DFT results

An In atom (bonded to 5 O at 2.02 to 2.46 Å) in amorphous InGaZnO4 (cooled at 270 K/ps) (defect-free, quenched sample 4) was studied in DFT (r2SCAN) (remark: such values missed their lab check, which had only other elements; a learned potential made the glass), where its quadrupole coupling C_Q of ¹¹⁵In equals 312 MHz and its field-gradient asymmetry η equals 0.25.